Simulation summary

Compound  Space group  Case  Functional  Remark  Bulk modulus [GPa]  measured
Na3N  P63/mmc  -  LDA  doubtful: the cell is unstable against strain in DFT  38  -
Nb3MoCo12  P4/mmm  -  SevenNet-0 (machine-learned potential)  -  225  -
LaOs3Sn2  P6/mmm  -  PET-OMat-S (machine-learned potential)  -  158  -
Mg3S2Te  P3m1  -  PBE  -  45  -
LaBiFe2O6  P4/mmm  -  MACE-MPA-0 (machine-learned potential)  -  176  -
Sn5STe4  I4/mmm  -  AM05  -  49  -
TiO2  P3221  -  rigid-ion Morse (force field)  -  85  TiO2 (rutile, P42/mnm): bulk modulus 216 GPa
rock-salt GaP  Fm-3m  -  PBE  -  80  GaP (zincblende, F-43m): bulk modulus 87.4 GPa (EXAFS)
NbZrTi2Si4  Pm  -  MACE-MPA-0 (machine-learned potential)  -  156  -
nevskite (BiSe)  P-3m1  -  r2SCAN+D4  -  36  -
Ag5CdGe2  Pmm2  -  PET-OMAD-S (machine-learned potential)  -  96  -
face-centered cubic Co  -  -  WC  -  237  bulk modulus 187 GPa (fcc)
Li4ZnGeO4  C2/m  -  MACE-MPA-0 (machine-learned potential)  -  69  -
B4 MgS  -  -  PET-OMat-S+D3(BJ) (machine-learned potential)  -  60  MgS (Fm-3m): bulk modulus 78.9 GPa
RbBF4  Cmcm  -  SevenNet-0+D3(BJ) (machine-learned potential)  -  15  -
MoAs  I41md  on the lattice of NbAs  PBEsol  -  141  -